DFT results

We ran r2SCAN on ScCuGa5 (space group P4/mmm) and found that its shear modulus μ is 30.6 GPa, its Young's modulus is 81.9 GPa, its Poisson ratio (ν) is 0.34, its crystal density is 6.51 g/cm^3, its B is 85.5 GPa and its universal anisotropic index is 0.56.
We ran r2SCAN on Y6C2O3N (space group C2/m) and found that its shear modulus μ is 106 GPa, its Young's modulus is 256 GPa, its Poisson ratio (ν) is 0.21, its crystal density is 5.75 g/cm^3, its B is 148 GPa and its universal anisotropic index is 0.01.
When SrMg2Zn (space group Cmcm) is calculated with r2SCAN, the shear modulus μ is 15.7 GPa, the Young's modulus is 40.3 GPa, the Poisson ratio (ν) is 0.28, the crystal density is 3.13 g/cm^3, the B is 30.1 GPa and the universal anisotropic index is 4.1.
In the lab, Pb2V2O7 (P21/c) shows a density of 6.38 g/cm³ (chervetite, calculated from X-ray cell). We ran r2SCAN on chervetite (Pb2V2O7) and found that its shear modulus μ is 20.2 GPa, its Young's modulus is 53.1 GPa, its Poisson ratio (ν) is 0.31, its crystal density is 6.32 g/cm^3, its B is 46.0 GPa and its universal anisotropic index is 1.8.
When MgMoO4 (space group P2/c) is calculated with r2SCAN, the shear modulus μ is 38.3 GPa, the Young's modulus is 105 GPa, the Poisson ratio (ν) is 0.37, the crystal density is 4.18 g/cm^3, the B is 126 GPa and the universal anisotropic index is 1.1.
We ran r2SCAN on Cu6ScO8 (space group Fm-3m) and found that its shear modulus μ is 42.7 GPa, its Young's modulus is 117 GPa, its Poisson ratio (ν) is 0.37, its crystal density is 4.90 g/cm^3, its B is 152 GPa and its universal anisotropic index is 0.04.
When NbO2I (space group Pnma) is calculated with r²SCAN+rVV10, the shear modulus μ is 29.2 GPa, the Young's modulus is 72.2 GPa, the Poisson ratio (ν) is 0.24, the crystal density is 5.42 g/cm^3, the B is 34.7 GPa and the universal anisotropic index is 3.3.
We ran r2SCAN on monoclinic K3YF6 and found that its shear modulus μ is 14.0 GPa, its Young's modulus is 37.1 GPa, its Poisson ratio (ν) is 0.32, its crystal density is 2.88 g/cm^3, its B is 34.0 GPa and its universal anisotropic index is 0.48.